DFT results

| Formula | Space group | System | Method | Remark | Result |
|---|---|---|---|---|---|
| ordered Hf₀.₅Zr₀.₅In₀.₅Al₀.₅ | P4mm | - | PBEsol | - | mean density of states in a window of roughly ±0.2 eV centred on E_F 0.723 states/eV per atom; average Fermi velocity 3.977 10⁵ m/s; G_Hill 57.42 GPa; E_Hill 146.6 GPa; elastic stiffness coefficient c11 183.8 GPa; elastic stiffness coefficient c12 73.91 GPa |
| yttrium iridium phosphide (YIrP₂) | I4̄m2 | - | TM | - | mean density of states in a window of roughly ±0.2 eV centred on E_F 0.436 states/eV per atom; average Fermi velocity 4.703 10⁵ m/s |
| Ta-Mo compound Ta₃Mo₅ | P4̄m2 | - | r2SCAN+SOC | - | mean density of states in a window of roughly ±0.2 eV centred on E_F 0.511 states/eV per atom |
| hafnium cobalt nickel silicide (HfCoNiSi₃) | R3m | +1% biaxial strain in the (0001) plane, other dimensions held | SCAN | - | mean density of states in a window of roughly ±0.2 eV centred on E_F 0.328 states/eV per atom |
| barium niobium rhodium arsenide (BaNbRhAs₂) | I4̄m2 | - | AM05 | - | mean density of states in a window of roughly ±0.2 eV centred on E_F 0.778 states/eV per atom |
| Nb-Ni compound NbNi₄ | I4/m | on the lattice of NbPt4 | MS1 | - | mean density of states in a window of roughly ±0.2 eV centred on E_F 1.706 states/eV per atom |
| Ga2AlNAs2 | Cm | - | PBEsol | - | mean density of states in a window of roughly ±0.2 eV centred on E_F 0.035 states/eV per atom; G_Hill 50.41 GPa; E_Hill 127.5 GPa; ν_H 0.265; polycrystalline P-wave velocity 5.599 km/s; aggregate shear-wave velocity V_S 3.167 km/s |
| Y-Pd compound YPd | Cmcm | +2.4% uniaxial strain along [010], other dimensions held | r2SCAN | - | mean density of states in a window of roughly ±0.2 eV centred on E_F 0.675 states/eV per atom; average Fermi velocity 4.863 10⁵ m/s; strain-induced change in total energy 5.280 meV/atom; tension-positive uniaxial stress 2.924 GPa |
| CrRh4 | I4/m | - | MGGAC | - | mean density of states in a window of roughly ±0.2 eV centred on E_F 0.952 states/eV per atom; near-E_F spin polarization 24.12 %; largest atomic spin magnetic moment 3.062 μB |
| V-Pt compound VPt | P4/mmm | +1% biaxial strain in the (001) plane | r2SCAN | - | mean density of states in a window of roughly ±0.2 eV centred on E_F 0.661 states/eV per atom; average Fermi velocity 4.614 10⁵ m/s; strain-induced change in total energy 4.796 meV/atom; average in-plane stress (σ_xx + σ_yy)/2 (tensile > 0) 5.209 GPa |
| V-Mo-Fe compound V₂MoFe | Fm3̄m | - | r2SCAN-L | - | mean density of states in a window of roughly ±0.2 eV centred on E_F 0.480 states/eV per atom |
| CGa₂Hf₄N | P3̄m1 | - | LAK | doubtful: the average over energy may be far from the value at the Fermi level itself, and can even change the other way | mean density of states in a window of roughly ±0.2 eV centred on E_F 0.322 states/eV per atom |